First-principles data

When wurtzite beryllium sulfide in #186 is calculated with PBE0@PBE, the theoretical energy band gap is 5.26 eV. As measured, BeS (F-43m) has a band gap of 5.5 eV.